Calculated properties

r2SCAN meta-GGA run on YFrO₂ [#194], fluorine-for-oxygen substitution, on 1 of 16 sublattice sites finished: substitutional energy = 0.30 eV
DFT (PBEsol) run on Cu₂Ag₅ [#12], neutral silver antisite on the copper site, 35-atom supercell finished: D(E) averaged from about 0.4 eV below to about 0.4 eV above E_F = 0.281 states/eV per atom
r2SCAN meta-GGA run on CuBa₂O₃ [#71], cobalt-for-copper substitution, on 1 of 5 sublattice sites finished: D(E) averaged from about 0.4 eV below to about 0.4 eV above E_F = 0.108 states/eV per atom, spin polarisation of the electronic states near the Fermi level = 4.95 %, total spin magnetic moment of the cell = 2.999 μB, maximum spin magnetic moment on a single atom = 1.676 μB
HLE17 run on NbHfAlO₆ [#102], neutral niobium vacancy, 36-atom supercell finished: total spin magnetic moment of the cell = 5.002 μB, maximum spin magnetic moment on a single atom = 1.040 μB
MACE-MPA-0+D3(BJ) (machine-learned potential) run on Al₄InPSb₄ (100) [#82], d_slab = 14.4 Å finished: surface formation energy = 0.94 J/m2
r2SCAN meta-GGA run on Ag2CuIn4 [C2/m] finished: volume = 21.1 Å3/atom
DFT-LDA run on Hf4BiAsP2 [P-6m2] finished: calculated band-gap energy = 0.00 eV
DFT (PBEsol) run on Mn₂MoB₄ (100) [#71], d_slab = 7.5 Å finished: D(E) averaged from about 0.2 eV below to about 0.2 eV above E_F = 0.468 states/eV per atom, spin polarisation of the electronic states near the Fermi level = -7.17 %, maximum spin magnetic moment on a single atom = 2.480 μB